First-principles data

1. Mo2Ru3Ni3 (P-6m2): DFT-PBEsol density of states within about 0.2 eV of the Fermi energy 0.794 states/eV per atom
2. Fe5Co6Ga (Cmmm), +1.5% shear deformation between [001] and [010]: WC net magnetization 1.91 Bohr magnetons per atom